Calculated properties

- hydroxylated α-cristobalite SiO2(101) (4.9 OH/nm², single silanols), etch step (*O)SiF3 + HCOOH(g) → *OH + SiF3(OCHO)(g) (HCOOH breaking the last Si-O back bond; once the site has reacted with 2 HF), in-plane cell area of 1.63 nm²: r2SCAN+rVV10 (remark: the saddle covers only a later part of the step; the saddle may be that of another motion; so low a frequency is only rough) lower limit of the transition-state imaginary vibrational frequency 94 cm^-1